At the r²SCAN level, ZnCd3SeTe3 (R3m) shows a formation energy per atom of -0.6 eV/atom. At the PET-MAD-S 1.6 (machine-learned potential) level, Lu2ScInN4 (P4/mmm) shows a formation energy per atom of -1.6 eV/atom. According to GGA-PBEsol, tetragonal Mn2GeS4 (I-42m) has a formation energy per atom of -0.5 eV/atom. According to MACE-MPA-0 (machine-learned potential), hexagonal Ti2InO (P63/mmc) has a formation energy per atom of -1.4 eV/atom. According to rVV10, tetragonal Cu2CrS4 (P-42m) has a formation energy per atom of -0.5 eV/atom. At the HSE level, rhombohedral CsTl2BiF6 (R3) shows a formation energy per atom of -2.3 eV/atom. At the LAK level, tetragonal GePb3 (I-42d) shows a formation energy per atom of 0.1 eV/atom. At the PET-OMAD-S (machine-learned potential) level, hexagonal ordered Mg0.5Zn1.5Cu (P6/mmm) shows a formation energy per atom of -0.1 eV/atom. According to r²SCAN, MgHgSn2AsP3 (P1) has a formation energy per atom of -0.2 eV/atom. According to SCAN, Li2SrI4 (C2/m) (remark: doubtful: it includes the strain energy of another functional's geometry) has a formation energy per atom of -1.7 eV/atom. At the GGA-PBEsol level, trigonal Li3Ta2BiO9 (P-3m1) shows a formation energy per atom of -2.1 eV/atom. At the r²SCAN level, tetragonal Pt4NiPd3Si4 (I-42m) shows a formation energy per atom of -0.6 eV/atom.